Formula & System & Theory & Remark & Energy of the transition state relative to the neutral dangling bond alone and NH3 in the gas [eV] \\
\hline
Si dangling bond back-bonded to two Si and one O near the HfO2/Si(001) interface & 0.4 Å into the Si from interface 1, the upper (001) face of Si against HfO2, total charge 0, reaction: Si• + NH3 → Si-NH2 + H & HSE06 & one path at one site in one model; the bonds that change differ from those named; the released atom ends up bonded, not free; not checked against measurements & 0.88 \\